Calculated properties

| Crystal | Space group | System | Functional | Remark | Result | lab value |
|---|---|---|---|---|---|---|
| ZrPtSSe3 | P3m1 | neutral S on the Se site (S_Se) (site 2 of 3), 24 atoms per supercell | SCAN | - | density of states within about 0.4 eV of the Fermi level 0.095 states/eV per atom | - |
| ordered Zr0.5Ti0.5GeSi | C2 | Al atom occupying a Si lattice site (Al_Si) (10-fold site), 8.33% Al-doped | LDA | - | density of states within about 0.4 eV of the Fermi level 0.372 states/eV per atom | - |
| (11-20)-oriented CuPt-ordered GaAs0.5Sb0.5 surface | R3m | 6.2 Å thick | PBEsol | - | work function 4.78 eV | - |
| Al7P2As5 | R3m | neutral vacant P site (Va_P) (site 1 of 2), 56 atoms per supercell | HSEsol | doubtful | theoretical widest gap near the Fermi level 0.616 eV; net spin moment of the cell 0.500 μB; largest spin moment on one atom 0.036 μB | - |
| rutile (titanium(IV) oxide) | - | (110) facet, 9.7 Å thick | LDA | - | electron affinity 6.33 eV | TiO2 (rutile, P42/mnm): electron affinity = 4 eV (single crystal, derived from Au barrier height, assuming effective mass 9 m0, Au Schottky barrier) |
| Co9S8 | I4/mmm | Ga substituting for Co (6-fold site), 1 in 18 | LDA | doubtful: it includes the strain energy of another functional's geometry | substitution energy 2.07 eV | - |
| Ga2AlP2As | P3m1 | neutral vacant As site (Va_As), 24 atoms per supercell | PBEsol | - | mean outward shift of the defect site's first shell of neighbours -0.206 Å; largest shift of a host atom 0.301 Å | - |
| Mg2SSe | R3m | (11-20) surface, 10.3 Å film | PBEsol+D3(BJ) | doubtful: it includes the strain energy of another functional's geometry | surface energy 0.78 J/m² | - |